- Ga6AlP5As2 in Cm, neutral As vacancy (site 2 of 2), 42-atom cell: r²SCAN+D3(BJ)-ATM computed maximum bandgap in the neighbourhood of the Fermi energy 0.781 eV, computed ε(lowest unoccupied) − ε(highest occupied) 0.295 eV
- Ca2CuO2Cl2 in I4/mmm, (100) surface, 5.7 Å film: r2SCAN γ_surf 1.03 J m-2
- AuPd2Hf in P4/mmm, tetragonal, (110) surface plane, d_slab = 4.8 Å: TM work function 4.49 eV
- In2Mg2Ca3, (001)-oriented film, thickness t ≈ 10 Å (ordered-cell indices), Sr substitution at the outermost Ca sites: HSE06 work function 2.28 eV
- Al2Ni2PtCoMn2 in P-4m2, tetragonal, neutral manganese-on-cobalt antisite defect (Mn_{Co}), simulation box of 32 atoms: PBEsol (remark: doubtful) density of states within about 0.4 eV of the Fermi energy 0.577 states/eV per atom, spin polarization P close to the Fermi level 10.21 %, total spin magnetic moment of the cell 29.74 μB, maximum local spin moment 3.189 μB
- TaSnTiSe6 in P3m1, trigonal, lead at the tin position (Pb_{Sn}), substitution level 1/4: LDA (remark: doubtful: it includes the strain energy of another functional's geometry) energy of substitution 1.22 eV
- MoZr5Hf2C4N4 in Cm, monoclinic, two widely spaced dopants: PET-OMAD-S (machine-learned potential) (remark: doubtful: the cell, or its vacuum, may be too small for this result) pair interaction energy E_int (negative values indicate attraction) 0.579 eV
- Al2InP2Sb in Imm2, orthorhombic, (010) surface plane, d_slab = 12.4 Å: PBEsol+D3(BJ) computed lowest direct bandgap 0.493 eV